First-principles data

Formula & Symmetry & System & Theory & Remark & Result \\
\hline
InAg₅Sr (100) surface & I-4m2 & film 3.6 angstroms in thickness & vdW-DF-C09 & doubtful: it includes the strain energy of another functional's geometry & surface formation energy 1.21 J/m² \\
Zr4P3S & R-3m & - & HSE06 hybrid DFT & - & density of states N(E) averaged over approximately E_F ± 0.4 eV 0.353 states/eV per atom \\
In₈IrLa₂ & Cmmm & Hf substitutional on La, 1-in-6 replacement & r2SCAN meta-GGA & - & density of states N(E) averaged over approximately E_F ± 0.4 eV 0.373 states/eV per atom \\
GaInSc₄N₂ & P-6m2 & Se substitutional on N, 1-in-8 replacement & r2SCAN meta-GGA & - & substitutional energy 2.27 eV \\
chalcopyrite CuBSe₂ & I-42d & Ru substitutional on Cu, 1-in-8 replacement & DFT-LDA & doubtful: it includes the strain energy of another functional's geometry & substitutional energy 2.78 eV \\
K2NiF4-type ZrBa₂O₄ & - & Sn substitutional on Zr, 1-in-5 replacement & HSE06 hybrid DFT & doubtful: it includes the strain energy of another functional's geometry & substitutional energy 5.49 eV \\
Ba2YbB2O6Cl & P21/m & - & r2SCAN meta-GGA & - & a-axis length 6.415 Å; cell parameter along the b axis 5.288 Å; cell length c 11.24 Å \\
Cd₄Rb₃CsO₂Se₄ & P1 & - & r2SCAN meta-GGA & - & direction-averaged hole mass m_h (harmonic mean) 0.697 m_e; energy relative to the composition-weighted average of Cs₂Cd₂OSe₂ and Rb₂Cd₂OSe₂ in their C2/m forms 2.769 meV/atom \\